## Sr2HfTiO6 in P4/mmm, at 3 GPa
PBEsol results
lattice constant a: 5.610 Å
lattice parameter c: 3.997 Å
ρ: 6.568 g/cm^3
avg. NN distance r_NN: 2.126 Å
minimum distance from O to its nearest neighbors: 1.930 Å
longest O bond length in the first coordination shell: 2.037 Å